Calculated properties

According to r2SCAN+rVV10, initially bare α-Al2O3(1-102), after replacing 1.6 O per nm² by 2 Cl each (1.22 nm² cell) (remark: a rebuilt layer, which a real surface needn't reach) has a Q_Bader (mean) of added Cl bound to 1 Al of -0.83 e and a d(Cl-Al), mean for added Cl bonded to 1 Al of 2.147 Å.